Crystal  System  Method  Remark  Result
bare W(110) slab  one impact of a neutral 50 eV Ar atom, incident at 55° from the normal, on a line that passes 1.26 Å from W at the top and 1.01 Å from W at the top, slab at 0 K  r²SCAN molecular dynamics  one trajectory, not a mean  kinetic energy of the remaining atoms at the end of the simulation (169 fs) 3.96 eV; net potential energy gained by the end of the 169 fs simulation 4.79 eV; time-integrated power lost through damping to the surrounding solid at the end of the 169 fs trajectory 2.28 eV
hydroxylated monoclinic HfO2(001), 7.6 bridging OH groups per square nanometre  one impact of a neutral 25 eV Ar atom, incident along the normal, aimed at a point 0.1 Å from the highest Hf atom, on a line that passes 1.83 Å from O at the top and 1.78 Å from O 0.3 Å below the top, slab at 0 K  r²SCAN molecular dynamics  one trajectory, not a mean  kinetic energy of the remaining atoms at the end of the simulation (137 fs) 4.70 eV; net potential energy gained by the end of the 137 fs simulation 8.20 eV; time-integrated power lost through damping to the surrounding solid at the end of the 137 fs trajectory 0.20 eV
free sheet of graphene  one impact of a neutral 50 eV Ar atom, incident at 75° from the normal, on a line that passes 1.77 Å from C at the top and 1.39 Å from C at the top, slab at 0 K  r²SCAN molecular dynamics  one trajectory, not a mean  kinetic energy of the remaining atoms at the end of the simulation (177 fs) 2.54 eV; net potential energy gained by the end of the 177 fs simulation 1.44 eV; time-integrated power lost through damping to the surrounding solid at the end of the 177 fs trajectory 0.50 eV
pristine (100) facet of TiN  one impact of a neutral 5 eV H atom, incident along the normal, on a line that passes 1.08 Å from N at the top and 1.12 Å from Ti 0.2 Å below the top, slab at 0 K  r²SCAN molecular dynamics  the total energy wasn't well conserved; the error in the total energy is over a tenth of the energy lost; one trajectory, not a mean; leaves out the loss to the electrons, which may be larger  kinetic energy of the remaining atoms at the end of the simulation (91 fs) 0.72 eV; net potential energy gained by the end of the 91 fs simulation 0.58 eV; time-integrated power lost through damping to the surrounding solid at the end of the 91 fs trajectory 0.04 eV